{"formula": "(111) Mn2Rh6B surface", "sg": "Fm-3m, No. 225", "case": "17.9 Å film", "xc": "hybrid DFT (HSE06)", "work function Φ [eV]": 4.61}
{"formula": "(111) Cu3Au-type PtNi3 surface", "case": "4.2 Å film", "xc": "HSEsol", "net magnetic moment μ [μB/atom]": 0.88}
{"formula": "In4PAs2Sb", "sg": "P-42m, No. 111", "case": "neutral antisite As on the P sublattice (As(P)), 32-atom cell, from the pure elements", "xc": "hybrid DFT (HSE06)", "remark": "doubtful: it includes the strain energy of another functional's geometry", "energy of formation [eV]": -0.18}
{"formula": "delafossite PdCoO2", "xc": "DFT (PBEsol)", "density of states within about 0.4 eV of the Fermi energy [states/eV per atom]": 0.317}
{"formula": "(010) Ni5Ge surface", "sg": "Cmmm, No. 65", "case": "20.7 Å film", "xc": "HISS", "remark": "doubtful: the cells may be in different spin or electronic states, so their differences needn't come from the stated change", "work function Φ [eV]": 4.35}
{"formula": "LaPt2Au2", "sg": "Immm, No. 71", "xc": "DFT-LDA", "density of states within about 0.4 eV of the Fermi energy [states/eV per atom]": 0.379}
{"formula": "Y4N2BrCl5", "sg": "Cm", "xc": "TPSS", "remark": "doubtful: it includes the strain energy of another functional's geometry", "excess enthalpy over a mechanical mixture of C2/m Y2NCl3 and C2/m Y2NBr3 [meV/atom]": -0.900}
{"formula": "YHfNi2Al4", "sg": "Amm2", "case": "(010) surface, 4.1 Å film", "xc": "DFT (PBEsol)", "density of states within about 0.2 eV of the Fermi energy [states/eV per atom]": 0.851}
{"formula": "(110) Zr3Ag5 surface", "sg": "P4/mmm, No. 123", "case": "9.4 Å film", "xc": "DFT (PBEsol)", "calculated band-gap energy [eV]": 0.00}
{"formula": "Hf2CuAs4", "sg": "P-4m2, No. 115", "case": "neutral antisite As on the Cu sublattice (As(Cu)), 28-atom cell", "xc": "DFT (r2SCAN)", "density of states within about 0.4 eV of the Fermi energy [states/eV per atom]": 0.319}
{"formula": "Mg14CuAl", "sg": "P-6m2, No. 187", "case": "neutral Mg-site vacancy (V(Mg)) (next to 12 Mg), 48-atom cell, from the pure elements", "xc": "DFT (r2SCAN)", "remark": "doubtful", "energy of formation [eV]": 0.82}
{"formula": "AuCu2Sn3", "sg": "R-3", "case": "(11-20) surface, 10.9 Å film", "xc": "DFT (r2SCAN)", "surface energy σ [J m-2]": 0.78}